Y2Zn2Se5 (C2/m); r2SCAN+rVV10; ρ: 4.95 g/cm3; formation energy with respect to competing phases: 83 meV/atom; cohesive energy: 4.34 eV per atom
Pa2CrSi2 (Immm); r2SCAN (remark: the magnetic order is undecided); min(E_non-FM) − E_FM: -3 meV per magnetic atom
AgPdNbO4 (Cc, monoclinic); r2SCAN; atomic volume: 12.4 Å3/atom
MnOsIrSn (F-43m, cubic); r2SCAN; B_0: 226 GPa
Mg3B6C8 (P63, hexagonal); r2SCAN; B_0: 160 GPa
Ta2MnCoRu4 (P4/mmm, tetragonal); r2SCAN; magnetic moment: 0.86 μB/atom
V3Si2O8 (C2, monoclinic); r2SCAN+U; atomic volume: 10.1 Å3/atom
NiPd (P-6m2, hexagonal); r2SCAN; ρ: 10.50 g/cm3; cohesive energy: 4.27 eV per atom; density of states at the Fermi level: 1.431 per eV per atom
LaMoN3 (Pna21); r2SCAN; atomic volume: 13.1 Å3/atom
LuReN3 (Pnma, orthorhombic), (120) face; r2SCAN; WF: 4.66 eV
Cu3SiO3 (P21, monoclinic); r2SCAN; atomic volume: 12.4 Å3/atom
CoPd2TlH (P4/mmm, tetragonal), spin polarisation off; r2SCAN; atomic volume: 12.7 Å3/atom
ScC3Bi4 (P3, trigonal); r2SCAN+rVV10; atomic volume: 23.3 Å3/atom
Ba3BiSnO4 (Cmcm, orthorhombic); r2SCAN; magnetic moment: 0.00 μB/atom
MnSi (P4/mmm), (101) surface; r2SCAN; surface formation energy: 1.05 J m⁻²
V4SiS8 (F-43m); r2SCAN; atomic volume: 17.7 Å3/atom
FeCoPt2 (P4/mmm, tetragonal); r2SCAN; enthalpy of formation: -0.29 eV per atom
Ti6GaC (R-3, rhombohedral); PBEsol+DMFT at 600 K with a fixed double counting, paramagnetic; computed paramagnetic-phase band gap from dynamical mean-field theory: 0.0 eV; DMFT quasiparticle mass enhancement m*/m_b: 1.21; γ_DMFT per f.u.: 25.5 mJ/(mol K²); maximum instantaneous local moment along a single axis (DMFT): 1.64 μ_B; largest screened local moment along one axis from paramagnetic DMFT: 0.16 μ_B
Co3AsP (R3m, rhombohedral); r2SCAN+rVV10; enthalpy of formation: -0.34 eV per atom
Ag2TeO2 (Pc, monoclinic); r2SCAN+rVV10; ρ: 7.63 g/cm3; formation energy with respect to competing phases: 57 meV/atom; cohesive energy: 3.52 eV per atom; density of states at the Fermi level: 0.12 per eV per atom
NiW2O7 (P1, triclinic); r2SCAN+U+rVV10; ρ: 6.92 g/cm3; formation energy with respect to competing phases: 174 meV/atom
Na3Ni7Al6O24 (Amm2, orthorhombic); HSE06; computed minimum vertical gap between the valence and conduction bands: 2.38 eV; ρ: 3.89 g/cm3; formation energy with respect to competing phases: 144 meV/atom
Mo5O14Cl2 (P21, monoclinic); r2SCAN+rVV10; atomic volume: 14.9 Å3/atom
molybdenum(III) oxide (P6322, hexagonal); r2SCAN+U; modulus of elasticity in shear: 80 GPa; Young modulus: 209 GPa
antimony telluroiodide (P3m1, trigonal), orbitals: I Sb Te; r2SCAN+rVV10; computed difference between the minimum direct gap and the fundamental band gap of the freestanding monolayer: 0.28 eV; depth of the highest occupied state below the vacuum level in an isolated layer: 5.53 eV; vacuum level difference across the freestanding monolayer: 0.50 eV; computed E_g(monolayer) − E_g(bulk): 0.42 eV; net magnetic moment per unit area of a freestanding monolayer: 0 μB per nm²
Co4Sn5 (C2/m, monoclinic); r2SCAN; density of states at the Fermi level: 0.49 per eV per atom
CuNi3O4 (I4/mmm, tetragonal), (100) face; r2SCAN; surface formation energy: 0.96 J m⁻²
CsVF3 (P63/mmc); r2SCAN+U; atomic volume: 18.4 Å3/atom
Zr3O2 (Cmc21, orthorhombic); r2SCAN; ρ: 6.86 g/cm3; formation energy with respect to competing phases: 19 meV/atom; cohesive energy: 6.89 eV per atom; density of states at the Fermi level: 0.11 per eV per atom
magnesium cyanamide (Cmcm, orthorhombic), spin polarisation off; r2SCAN+rVV10; enthalpy of formation: -0.74 eV per atom [measured: MgCN2 (R-3m): formation enthalpy -60.3 kcal/mol (298 K)]
CrFeGe (P4/mmm, tetragonal); r2SCAN; atomic volume: 14.0 Å3/atom
Ag3AlGe2 (Pmma, orthorhombic); r2SCAN; ρ: 7.30 g/cm3; formation energy with respect to competing phases: 47 meV/atom; cohesive energy: 3.32 eV per atom; density of states at the Fermi level: 0.21 per eV per atom